First-principles data

With r2SCAN, we obtain for NiCo2Te4 [C2/m] a net spin moment of 0.00 Bohr magnetons per atom.